crystal  symmetry  system  theory  remark  log10 of the Na tracer diffusion coefficient (or its upper bound) at 600 K with 2% Na vacancies, from MD with a DFT-corrected potential [cm²/s]  log Na-ion conductivity (or upper bound) at 600 K with 2% Na vacancies [log₁₀ of S/cm]
cryolite (Na3AlF6)  -  -  PET-MAD corrected by r2SCAN, by classical dynamics  an upper limit  -7.25  -2.13
NaCaScBr6  Fdd2  element: Na, temperature: 600, vacancies: 2  PET-MAD corrected by r2SCAN+rVV10, by classical dynamics  an upper limit  -5.44  -1.13